Task: estimate the r²SCAN result for a (100) film of Fe5Pt5Pd2 (about 12 Å thick (on the ordered crystal's own axes), with Co for the outermost Fe).
Answer: work function 4.98 eV

Q: What does mTASK give for monoclinic BiLaO2Se (P21/m, no. 11)?
A: The calculated smallest direct gap is 4.082 eV.

Q: What does r²SCAN give for As replacing Se (As_{Se}) (site 4 of 5) in monoclinic ordered CdSe0.875Te0.125 (Pm, no. 6) (1 in 14)?
A: The lattice constant a is 7.187 Å, the lattice constant b is 8.625 Å, the lattice constant c is 7.624 Å, the mean distance from the doped site to its 4 nearest neighbours is 2.597 Å and the change in volume per atom is -0.218 %.

Task: estimate the HSEsol result for the (11-20) surface plane of hexagonal AuHf4GeN2 (P-6m2, no. 187) (8.0 Å film).
Answer: calculated band gap 0.00 eV